monoclinic MnAu3Ga (space group No. 11), magnetic moments reversed on every other (010) plane by DFT (LDA) (remark: doubtful: it includes the strain energy of another functional's geometry) -> energy difference ΔE with respect to the ferromagnetically initialised state 25.00 meV per Mn atom
NaMnSi2O6 (space group C2/c), no spin by LAK (remark: doubtful: it includes the strain energy of another functional's geometry) -> energy difference ΔE with respect to the ferromagnetically initialised state 2836 meV per Mn atom
tetragonal ordered Hf0.8Zr0.2Mn (space group No. 123), magnetic moments reversed on every other (110) plane by DFT (r2SCAN) (remark: doubtful: it includes the strain energy of another functional's geometry) -> energy difference ΔE with respect to the ferromagnetically initialised state 47.80 meV per Mn atom
Ba2MnZnO2SeS (space group P3m1), no spin by DFT (r2SCAN) -> energy difference ΔE with respect to the ferromagnetically initialised state 3058 meV per Mn atom
tetragonal Mn5Te4 (space group No. 87), NM calculation by GAM (remark: doubtful: it includes the strain energy of another functional's geometry) -> energy difference ΔE with respect to the ferromagnetically initialised state 1254 meV per Mn atom
NbMn3Ga2C2 (space group P3m1), spins alternating (11-20) planes by SOGGA (remark: doubtful: it includes the strain energy of another functional's geometry) -> energy difference ΔE with respect to the ferromagnetically initialised state 86.22 meV per Mn atom
orthorhombic Mn2N (space group No. 60), NM calculation by DFT (LDA) (remark: doubtful: it includes the strain energy of another functional's geometry) -> energy difference ΔE with respect to the ferromagnetically initialised state -28.73 meV per Mn atom
tetragonal Cd4MnS4Se (space group No. 82), magnetic moments reversed on every other (101) plane by N12 (remark: doubtful: it includes the strain energy of another functional's geometry) -> energy difference ΔE with respect to the ferromagnetically initialised state -5.40 meV per Mn atom
monoclinic MnO4 (space group No. 10), magnetic moments reversed on every other (100) plane by r2SCAN+D3(BJ) (remark: doubtful: it includes the strain energy of another functional's geometry) -> energy difference ΔE with respect to the ferromagnetically initialised state 236.8 meV per Mn atom
MnAuZn6 (space group P4/mmm), spins alternating (001) planes by DFT (r2SCAN) (remark: doubtful: it includes the strain energy of another functional's geometry) -> energy difference ΔE with respect to the ferromagnetically initialised state -33.92 meV per Mn atom
MnF3 (space group Pm-3m), no spin by RPA@r2SCAN (remark: doubtful: it includes the strain energy of another functional's geometry) -> energy difference ΔE with respect to the ferromagnetically initialised state 1886 meV per Mn atom
Sc4Mn4PbSi3 (space group I4mm), spins alternating (101) planes by rMS-RPBEl (remark: doubtful: it includes the strain energy of another functional's geometry) -> energy difference ΔE with respect to the ferromagnetically initialised state 235.9 meV per Mn atom